Computed values

## W(001)/orthorhombic Hf₀.₅Zr₀.₅O₂/W(001) stack with 6.0 extra O atoms per nm², interstitial O (1.9 Å into the orthorhombic Hf0.5Zr0.5O2 from the electrode's outer plane that the polarization points towards; nearest its centre are O at 0.0 Å, Zr at 2.0 Å and Zr at 2.1 Å) in a stack
PBEsol on r2SCAN geometries results
remark: atoms' shifts narrowly missed their lab check; one small model of the interface; the stack has a lower, rebuilt form; includes a wider rearrangement of the stack
initial-state shift in the 3d binding energy of one zirconium atom caused by the defect centered 2.0 Å away: -0.29 eV
initial-state shift in the 3d binding energy of one zirconium atom caused by the defect centered 2.1 Å away: -0.31 eV
initial-state shift in the 4f binding energy of one tungsten atom caused by the defect centered 2.1 Å away: 0.41 eV
initial-state shift in the 1s binding energy of one oxygen atom caused by the defect centered 2.5 Å away: -0.04 eV
initial-state shift in the 1s binding energy of one oxygen atom caused by the defect centered 2.6 Å away: -0.32 eV
defect-induced O 1s BE shift without final-state effects (one atom 2.7 Å from the defect center, lower signed value of the 2 site types there): -0.38 eV